KNaTeO3 (P3) by r2SCAN => electron band mass 1.38 m_0